{"compound": "ordered Ta0.25Nb0.75Se2", "space_group": "P-3m1, No. 164", "method": "r²SCAN+D3(BJ)", "volume [A^3/atom]": 21.9}